| formula | symmetry | case | functional | remark | total spin magnetic moment of the cell [μ_B] | maximum site-projected spin moment [μ_B] |
|---|---|---|---|---|---|---|
| ordered Hg₀.₃₇₅Zn₀.₆₂₅S₀.₃₇₅Se₀.₆₂₅ | P3m1, trigonal | Hg-site Ag (Ag_Hg) (next to 4 S), 1 in every 9 substituted | r2SCAN+rVV10 | doubtful | 0.249 | 0.039 |